Computed values

At the transition-state theory on HSE06-D3(BJ)//r²SCAN+rVV10 level, the reaction O-SiH2I* + H2O2 → O-SiHI(OH)* + H2O (oxidant's insertion; following O-H* + SiH2I2 → O-SiH2I* + HI; the grafted Si is bonded to one O of the surface) on α-cristobalite SiO₂(101) surface with 4.9 single silanol groups/nm² (1.63 nm² surface cell) (remark: not checked against measurements; a lower path may exist; other bonds change too) shows a decadic logarithm of the unimolecular rate constant (s⁻¹) for reaction of the adsorbed complex at 300 °C of 3.6 and a decadic logarithm of the unimolecular rate constant (s⁻¹) for reaction of the adsorbed complex at 400 °C of 4.8.